Simulation summary

1. gaseous CH2(SiMe3)2, name: bis(trimethylsilyl)methane: G0W0@ωB97X-D3(BJ)//ωB97X-D3(BJ) binding energy of occupied level 1, counted from the highest, with levels of like energy grouped 10.0 eV, binding energy of occupied level 2, counted from the highest, with levels of like energy grouped 10.4 eV, binding energy of occupied level 3, counted from the highest, with levels of like energy grouped 10.7 eV, binding energy of occupied level 4, counted from the highest, with levels of like energy grouped 10.9 eV, binding energy of occupied level 5, counted from the highest, with levels of like energy grouped 11.7 eV, binding energy of occupied level 6, counted from the highest, with levels of like energy grouped 13.4 eV
2. cubic boron arsenide (F4̄3m), bromine interstitial migration, path: the lowest for long-range travel, charge -1: PBEsol (remark: a rival form or path lies close; not checked against measurements) lowest principal value of the elastic dipole difference, saddle point minus orientation-averaged ground state (positive = expansive) -13.4 eV, intermediate principal value of the saddle-point elastic dipole tensor relative to the orientation-averaged ground state (positive = expansive) 6.2 eV, largest principal value of the saddle-point elastic dipole tensor relative to the orientationally averaged ground-state dipole tensor (positive for lattice expansion) 7.1 eV
3. scandium-doped, cation-deficient ZnO, hexagonal BN-like polymorph with planarity enforced, 8.33% dopant and 4.17% compensating vacancies on cation sites, stress-free, one quasi-random Zn42Sc4O48 cell: PBEsol a-axis lattice parameter 3.424 Å, lattice constant c 4.492 Å
4. an extra Zn atom in amorphous MgSiO3, charge +2, mean over cells: r2SCAN (remark: not checked against measurements; a learned potential made the glass; a lower path may be missing) migration barrier over 10 Å from the lowest-energy site 2.65 eV
5. SiO₂ (amorphous, surface OH: 4.1 nm⁻²), band of the Si-O stretch of OH bonded to Si (mixed with the antisymmetric Si-O stretch of OH bonded to Si; bend of OH bonded to Si; the higher in wavenumber of 2 such; one mode per cell), 1.5 nm² cell: HSE06-D3(BJ) (remark: one small patch, and a learned potential made the glass) average length of the stretching bonds 1.593 Å
6. bare β-Si₃N₄ (101̄0) surface, C atom (in C6H17HfN3; bonded to 3 H and N; 4.6 Å above the adsorbate-free surface's top heavy atom; one of 3 alike) of reacted Hf(NMe2)4 (split into C6H17HfN3 (on N and Si), H (on N) and C2H6N (on Si)), coverage 0.76 per nm²: r2SCAN ΔSCF on r2SCAN+rVV10 geometries (remark: its lab check passed, but had no case like this; other products may be lower) binding energy E_b of the carbon 1s level with respect to the vacuum level of the surface without adsorbates (calibrated to one measured line) 292.38 eV
7. tetragonal zirconium orthosilicate (I4₁/amd), point defect V_Si, net spin 1 μB at charge -1 and 0 μB at charge -2, in a metastable form at charge -1: r2SCAN (remark: one charge is never the lowest (negative U); such values missed their lab check) photoluminescence linewidth at 0 K for recombination of a conduction-band electron with the defect in charge state -1 0.53 eV, free-to-bound emission linewidth at 0 K (hole capture in charge state -2) 0.48 eV
8. reaction Rh(acac)(cod)* → Rh(cyclo[CH2CH2CHCHCH2CHCHCH])(acac)* + H* on Rh(211) precovered with 1.1 acac per nm², 1.78 nm² cell, acac: acetylacetonate, cod: 1,5-cyclooctadiene: r2SCAN+rVV10//rev-vdW-DF2 (remark: the same calculation in rev-vdW-DF2 missed its lab check on clean surfaces' barriers; the clean surface was searched harder than the layer; the slab's lower magnetic state isn't used) transition-state destabilization relative to the clean surface, both energies referenced to the gas (positive = less stable) 0.13 eV
9. amorphous Ga-Zn mixed oxide with a molar Ga-to-Zn ratio of 1:1, O atom (bonded to 2 Ga and 1 Zn; 3.16 Å from the defect) at an O vacancy (charge +2; the missing O was bonded to 2 Ga and 1 Zn; nearest metals Zn at 2.5 Å, Ga at 2.9 Å, Ga at 2.9 Å, Zn at 2.9 Å and Ga at 3.1 Å): r2SCAN (remark: not checked against measurements; a learned potential made the glass; includes a lasting rearrangement of the glass; without the cell's charged background, about 0.2 eV higher per unit of positive charge; with the core hole its sign may differ) initial-state oxygen 1s core-electron binding energy minus its mean value in the film without defects 0.34 eV, O 1s binding energy shift in the initial-state approximation, relative to the same atom without the defect 0.18 eV
10. wurtzite GaN with In on 8.33% of the cation sites, (0001) film at -2% biaxial strain, one quasi-random Ga44In4N48 cell, uniform polarization reversal through the layered hexagonal structure: PBEsol (remark: not checked against measurements) energy barrier for polarization reversal 629.2 meV per formula unit, relative energy of the reversed state (initial state = 0, dopants not redistributed) 0.0 meV per formula unit, spontaneous polarization P_s (half the switched charge along c) 139.5 μC/cm²
11. cubic niobium monocarbide (Fm3̄m), point defect Re_Nb: PBEsol on r2SCAN geometries (remark: not checked against measurements; the ideal crystal is unstable in this method) dissolution energy of Re with elemental bulk Re and Nb as reference states 2.67 eV
12. Mg-doped GaAlAs₂ (P-4m2, 6.25% of Ga sites substituted, 6.8×10²⁰ cm⁻³), ordered alloy, periodic array of neutral dopants, at the undoped r2SCAN lattice, no spin-orbit coupling: r2SCAN (remark: the same calculation in HSE06 missed its lab check) Burstein–Moss shift of the undoped host at the same hole concentration in the rigid-band approximation 0.266 eV, conductivity effective mass of the undoped host with the same number of holes in the rigid-band model 0.484 mₑ, ħω_p (unscreened, undoped host in the RBA, equal hole density) 1.40 eV
13. monoclinic zirconium dioxide, point defect Nᵢ, net spin 0 μB at charge +5 and 1 μB at charge +4, in a metastable form at charge +5: DD-r2SCAN (remark: a lower electronic state was found; one charge is never the lowest (negative U); an unsure charge correction; the host also self-traps holes; such barriers missed their lab check, and real ones can be far lower) classical barrier for hole capture at charge state +4 (configuration-coordinate diagram) 0.20 eV, E_b (Marcus), hole capture, q = +4 0.16 eV
14. cleavage of RuF₅* into RuF₄* and F* on CsCl-structured RuSi(110) with Ru/Si termination and 6.2 preadsorbed Cl per nm², 0.97 nm² cell: harmonic transition-state theory on r2SCAN+rVV10//rev-vdW-DF2 (remark: the same calculation in rev-vdW-DF2 missed its lab check on clean surfaces' barriers; the surface itself rearranges; an adsorbed state may be short-lived; the saddle has no imaginary mode on a rigid slab; the search may have missed a lower arrangement of the layer; may be too fast, as any rise to the separated fragments isn't counted) log10(k_f/s⁻¹) at 200 °C 12.3, log10(k_f/s⁻¹) at 300 °C 12.3, log10(k_f/s⁻¹) at 400 °C 12.4
15. Sn atom occupying an Mo site in amorphous MoN, mean over sites: PBEsol on r2SCAN geometries (remark: not checked against measurements; a learned potential made the glass; only 2 sites gave a value; sites were chosen for an easy hop of the host's atom) vacancy-mechanism activation energy referenced to Mo self-diffusion, ΔE_m − E_b with E_b positive for attraction -1.84 eV
16. an O vacancy near the interface of amorphous ZrO2 on amorphous Al2O3, 1.8 Å into the amorphous ZrO2 from interface 1: HISS (remark: one site in one model; the glass itself may hold the carrier; a lower structure may be missing; the same calculation in HSE06 missed its lab check) thermodynamic transition level ε(+2/+1) relative to the valence band maximum of amorphous ZrO₂ 5.10 eV
17. the reaction Ru(tmm)(CO)3* → Ru(CO)3* + tmm* on Ru(10-15) precovered with 11.8 H per nm², 1.69 nm² cell, tmm: trimethylenemethane: r2SCAN+rVV10//rev-vdW-DF2 (remark: the same calculation in rev-vdW-DF2 missed its lab check on clean surfaces' barriers) apparent activation energy relative to the gas-phase reactant -3.27 eV
18. MgSiO₃ with an amorphous structure, reaction Mg-O + NH3 → Mg-NH2 + H-O of one molecule with one Mg-O bond, at one 1.97 Å bond picked for a low transition state, with the attacked Mg bonded to 4 O, and the leaving O to 1 Si and 2 Mg at angles of 91° and 141° to the bond, at the transition state: r2SCAN+rVV10 (remark: a learned potential made the glass; other bonds change too; the attacked bond doesn't fully break) imaginary vibrational frequency with the remaining glass atoms frozen 263 cm⁻¹, separation between the Mg under attack and the departing O 2.11 Å, Mg–N distance (attacked atom to the molecule's N) 2.01 Å, d(N_molecule–H_transferred) 2.51 Å, O···H distance (leaving atom to transferred atom) 0.98 Å
19. cubic palladium (Fm3̄m), Rh solute substituting for Pd at the edge dislocation with Burgers vector 1/2⟨110⟩, Burgers vector 1/2⟨110⟩, line along ⟨112⟩, glide plane (111), one defect per 9.5 Å of line: PBEsol (remark: the same calculation in r2SCAN missed its lab check in other metals) defect–dislocation binding energy, positive for attraction 0.03 eV
20. (1̄11)-oriented monoclinic HfO₂ after surface hydroxylation (2.3 × 10¹⁴ terminal and 2.3 × 10¹⁴ bridging OH groups/cm²), C atom (bonded to 3 H and C; one of 3 alike) of intact adsorbed tBuNH2, coverage 0.76 per nm²: r2SCAN on r2SCAN+rVV10 geometries Bader charge on C in the ground state 0.03 e, net Bader charge of the core-ionized carbon atom, core-hole charge included -1.11 e, adsorbate Bader electron gain in the core-hole state (overstates charge transfer) 0.09, range of initial-state C 1s core-level shifts among like atoms (max − min) 0.13 eV
21. polar orthorhombic (Pca21) Hf₀.₅Zr₀.₅O₂ with Y on 12.5% of the cation sites and compensating vacancies on 3.12% of the O sites, (111) film at +2% biaxial strain, one quasi-random Hf14Zr14Y4O62 cell: r2SCAN (remark: not checked against measurements; the polar phase is strongly distorted) theoretical band gap E_g (counting any defect levels) 4.19 eV
22. hydroxylated rutile SnO₂(110) with 4.7 on-top OH and 4.7 bridging OH per square nanometre, reaction O-H* + O-GaEt2* → (O)2GaEt* + C2H6 (later ligand exchange; following O-H* + GaEt3 → O-GaEt2* + C2H6; the grafted Ga is bonded to one O and one OH of the surface), 1.29 nm² cell: transition-state theory on HSE06-D3(BJ)//r2SCAN+rVV10 (remark: r2SCAN+rVV10 missed its lab check on barriers; a lower path may exist; other bonds change too; sensitive to the slab's thickness) log k (base 10, s⁻¹), 100 °C -4.1, log k (base 10, s⁻¹), 200 °C -0.6, log k (base 10, s⁻¹), 300 °C 1.6, log k (base 10, s⁻¹), 400 °C 3.2
23. 3C-gallium(III) phosphide, point defect Ti_Ga, charge -1, spin 1, about Td symmetry: r2SCAN on HSE06 geometries combined contribution of all gallium atoms to the net spin magnetisation 0.23 electrons, combined contribution of all phosphorus atoms to the net spin magnetisation 0.25 electrons, combined contribution of all titanium atoms to the net spin magnetisation 1.52 electrons
24. metathesis reaction SnCl₂ + GeH₄ → SnHCl + GeH₃Cl in the gas phase: transition-state theory with Eckart tunneling on CCSD(T)//ωB97X-D3(BJ) (remark: not checked against measurements; its basis overbinds saddles with such heavy atoms, so the barrier is probably too low) log10(k_∞/cm³ molecule⁻¹ s⁻¹) at 100 °C -27.5, log10(k_∞/cm³ molecule⁻¹ s⁻¹) at 200 °C -24.5, log10(k_∞/cm³ molecule⁻¹ s⁻¹) at 300 °C -22.5, log10(k_∞/cm³ molecule⁻¹ s⁻¹) at 400 °C -21.0
25. solid Fe(C7H6N)(C5H5) (C7H6N has SMILES N#CC[c-]1cccc1), molecular crystal, space group P21/c, 4 formula units per primitive cell: rev-vdW-DF2 (remark: this method missed its lab check on differences between like compounds; probably too high, as the crystal has no thermal expansion or disorder) sublimation entropy ΔS_sub at 298 K and 1 bar 209 J/(mol K)
26. cluster of 6 Mo atoms on the bare monoclinic WO₃(001) surface, unreacted with the surface: r2SCAN+rVV10 (remark: this method missed its lab check; may include a change of the surface itself; an atom lies within the surface; the flat form isn't level) energy change on going from the flat-lying to the heaped or upright form -1.40 eV
27. MgZnO2 (Pmc21) with Mo on 6.25% of the Zn sites (1.3×10²¹ cm⁻³), ordered alloy, periodic array of neutral dopants, at the undoped r2SCAN lattice, lowest competing form, site symmetry 1: r2SCAN (remark: not checked against measurements) ΔE relative to the preferred form with site symmetry 1 0.04 eV, ⟨d_NN⟩ around Mo 2.063 Å, shortest Mo nearest-neighbor distance 2.000 Å, longest bond distance from Mo to its first coordination shell 2.128 Å, distance of Mo from the ideal lattice position 0.38 Å, magnetic moment per dopant atom 3.01 μB
28. Al(Me-amd) adsorbed on Al/Cu-terminated θ-CuAl2(101), Me-amd: N,N'-dimethylacetamidinate: rev-vdW-DF2 (remark: this method missed its lab check) formation energy ΔE_f with respect to solid aluminum and gaseous CH₄, NH₃ and H₂ 2.70 eV
29. amorphous In-Ga-Zn oxide (In:Ga:Zn = 1:3:6), In atom (neighbours O at 2.08, 2.21, 2.23, 2.24, 2.25 and 2.25 Å; nearest metal Zn at 3.08 Å; 5.99 Å from the defect) at an O vacancy holding one H (charge 0; as H on metal; the missing O was bonded to 1 In, 1 Ga and 2 Zn; nearest metals Ga at 1.9 Å, Zn at 2.0 Å, Zn at 2.3 Å, In at 2.8 Å and Ga at 3.6 Å): HSE06 on r2SCAN geometries (remark: a learned potential made the glass; it may ionize in a larger cell; this form is never the stable one in HSE06) s-orbital spin population in the atom's PAW sphere 0.002 electrons, p-orbital spin population in the atom's PAW sphere 0.000 electrons, d-orbital spin population in the atom's PAW sphere 0.000 electrons
30. cubic carbon (Fd3̄m), nearest-neighbor B_C–Cᵢ pair, charge 0, spin 1/2, about Cs symmetry, nucleus: C with 3 C at 1.25 to 1.44 Å and 1 B at 1.89 Å, part of the defect, 1.25 Å from the atom with the most spin: DD-PBE0 on HSE06 geometries isotropic ¹³C hyperfine coupling constant -31.5 MHz, anisotropic ¹³C HFC A_aniso (A∥ = A_iso + 2A_aniso) -5.59 MHz, net spin within the atom's Voronoi cell -0.015 electrons
31. HF-mediated Ga–As bond scission in the GaAs model cluster Ga(OH)₂(H₂O)-AsH₂ in water, 1 further explicit water, etchant at 1 mol/L, a path on which the metal first binds the new group: ωB97M-V/SMD//B3LYP-D4 (remark: this method missed its lab check; the change with temperature is unreliable; the metal has fewer neighbors than in many solids, so may react far more easily than its film; the metal may hold too few waters; ωB97M-V's barriers on metals are below measured ones) Δ‡G at 80 °C (greatest increase from the reactants or any preceding local minimum) 76.2 kJ/mol, log₁₀(k_TST/s⁻¹) per bond (80 °C, [etchant] = 1 M) 1.6
32. Si₀.₅Ge₀.₅(100)-(2×1), with one H on each dimer atom, etch step (*Ge)SiF3 + HF(g) + H2O(g) → *GeH + H2O(g) + SiF4(g) (HF breaking the last Si-Ge back bond, with H2O as the proton's relay; once the site has reacted with 2 HF), at a site where one Si atom starts bonded to F at 1.58, F at 1.59, F at 1.59, Ge at 2.37 Å, 1.22 nm² cell: r2SCAN+rVV10 (remark: one random arrangement of the alloy) zero-point vibrational energy correction to the barrier from the adsorbed state 0.01 eV, change in zero-point energy from the separated reactants to the transition state 0.18 eV, ZPVE correction to the pre-reaction co-adsorption energy of both molecules 0.17 eV, ZPE correction to the reaction energy (separated reactants → separated products) 0.01 eV